First-principles data

RPBE on rescaled rev-vdW-DF2 geometries run on subsurface interstitial H under the Si-terminated hexagonal MoSi2(10-11) surface, 1.4 H atoms/nm², most stable site 2.15 to 4.3 Å deep (remark: the same calculation in rev-vdW-DF2 missed its lab check on pure metals) finished: ΔE_abs for ½ H2(g) → H(abs) (exothermic negative) = 1.11 eV, energy with respect to surface-adsorbed H = 1.43 eV
rev-vdW-DF2 run on interstitial C in the subsurface of Al-terminated NiAl(100), 1.5 carbon atoms per nm², in the most stable of the sites lying 2.15 to 4.3 Å under the surface (remark: this method missed its lab check on pure metals; the clean slab may be magnetic) finished: C incorporation energy referenced to gaseous CH4 minus 2 H2 (negative means exothermic) = 3.80 eV
RPBE on rescaled rev-vdW-DF2 geometries run on Cl at a subsurface interstitial site of Ti(0001), 1.9 Cl/nm², most stable site at depth ≤ 2.15 Å (remark: the same calculation in rev-vdW-DF2 missed its lab check on pure metals; magnetic, but relaxed without spin) finished: absorption energy of chlorine with respect to gaseous HCl minus half a molecule of H2 (negative values are exothermic) = 1.01 eV, energy with respect to surface-adsorbed Cl = 3.43 eV
rev-vdW-DF2 run on subsurface S interstitial at the Si-terminated (112) surface of tetragonal WSi2, 1.2 S/nm², most stable site at depth ≤ 2.15 Å (remark: this method missed its lab check on pure metals; metastable, as a structure with a displaced host atom lies over 1 eV lower) finished: absorption energy E_abs (S from gaseous H2S minus H2, negative values exothermic) = 3.69 eV, energy with respect to surface-adsorbed S = 5.08 eV
BEEF-vdW on rescaled rev-vdW-DF2 geometries run on H in a subsurface interstitial site below the Si-terminated (021) surface of C49-TiSi2, axes a < c < b, 1.2 H atoms/nm², most stable site 2.37 to 4.73 Å deep (remark: the same calculation in rev-vdW-DF2 missed its lab check on pure metals; the real surface would probably be partly covered by its own adatoms) finished: ΔE_abs for ½ H2(g) → H(abs) (exothermic negative) = 1.07 eV, energy with respect to surface-adsorbed H = 1.33 eV
rev-vdW-DF2 run on interstitial Cl in the subsurface of Si/Ti-terminated Ti5Si3(0001), 2.1 Cl/nm², most stable site at depth ≤ 2.15 Å (remark: this method missed its lab check on pure metals; run without spin, though it may be magnetic) finished: absorption energy of chlorine with respect to gaseous HCl minus half a molecule of H2 (negative values are exothermic) = -0.77 eV, energy with respect to surface-adsorbed Cl = 2.05 eV
r²SCAN+rVV10 on rescaled rev-vdW-DF2 geometries run on N-terminated ε-TaN(10-11) slab with Si in a subsurface interstitial position, 1.2 silicon atoms per nm², in the most stable of the sites lying 2.15 to 4.3 Å under the surface (remark: the same calculation in rev-vdW-DF2 missed its lab check on pure metals; a host atom moved far off its site; metastable, as a structure with a displaced host atom lies over 1 eV lower) finished: absorption energy (Si taken from solid Si, negative if exothermic) = 7.96 eV, energy with respect to surface-adsorbed Si = 8.29 eV
r²SCAN+rVV10 on rescaled rev-vdW-DF2 geometries run on Ni-terminated δ-Ni2Si(100) with subsurface interstitial B, axis order b < a < c, 1.9 nm⁻² of B, most stable site (depth ≤ 2.15 Å) (remark: the same calculation in rev-vdW-DF2 missed its lab check on pure metals; the clean slab may be magnetic) finished: ΔE_abs for BH3(g) → B(abs) + 3/2 H2(g) (negative if exothermic) = -1.08 eV
RPBE on rescaled rev-vdW-DF2 geometries run on interstitial S in the subsurface of Al/Rh-terminated RhAl(110), 1.3 sulfur atoms per nm², in the most stable of the sites lying 2.15 to 4.3 Å under the surface (remark: the same calculation in rev-vdW-DF2 missed its lab check on pure metals; metastable, as a structure with a displaced host atom lies lower) finished: absorption energy E_abs (S from gaseous H2S minus H2, negative values exothermic) = 5.01 eV, energy with respect to surface-adsorbed S = 6.12 eV
BEEF-vdW on rescaled rev-vdW-DF2 geometries run on interstitially dissolved carbon just under the stepped (211) face of rhodium, 1.4 carbon atoms per nm², in the most stable of the sites lying 2.15 to 4.3 Å under the surface (remark: the same calculation in rev-vdW-DF2 missed its lab check on pure metals) finished: C incorporation energy referenced to gaseous CH4 minus 2 H2 (negative means exothermic) = 2.09 eV, energy with respect to surface-adsorbed C = 1.01 eV
BEEF-vdW on rescaled rev-vdW-DF2 geometries run on B at a subsurface interstitial site of Mo(111), 1.9 B/nm², most stable site at depth ≤ 2.15 Å (remark: the same calculation in rev-vdW-DF2 missed its lab check on pure metals; a host atom moved far off its site) finished: ΔE_abs for BH3(g) → B(abs) + 3/2 H2(g) (negative if exothermic) = -0.08 eV, energy with respect to surface-adsorbed B = 0.85 eV
rev-vdW-DF2 run on interstitial N in the subsurface of Si-terminated PtSi(011), axis order b < a < c, 1.3 nm⁻² of N, most stable site (depth ≤ 2.37 Å) (remark: this method missed its lab check on pure metals; a whole plane shifted sideways, so it may depend on the slab's size) finished: ΔE_abs for NH3(g) → N(abs) + 3/2 H2(g) (negative if exothermic) = 1.96 eV
rev-vdW-DF2 run on interstitially dissolved phosphorus just under the stepped (10-15) face of ruthenium, 1.0 phosphorus atoms per nm², in the most stable of the sites lying 2.15 to 4.3 Å under the surface (remark: this method missed its lab check on pure metals; metastable, as a structure with a displaced host atom lies over 1 eV lower) finished: ΔE_abs for PH3(g) → P(abs) + 3/2 H2(g) (negative if exothermic) = 3.33 eV, energy with respect to surface-adsorbed P = 6.34 eV
BEEF-vdW on rescaled rev-vdW-DF2 geometries run on Cl at a subsurface interstitial site of W(110), 1.8 chlorine atoms per nm², in the most stable of the sites lying 2.15 to 4.3 Å under the surface (remark: the same calculation in rev-vdW-DF2 missed its lab check on pure metals; metastable, as a structure with a displaced host atom lies over 1 eV lower) finished: absorption energy of chlorine with respect to gaseous HCl minus half a molecule of H2 (negative values are exothermic) = 8.65 eV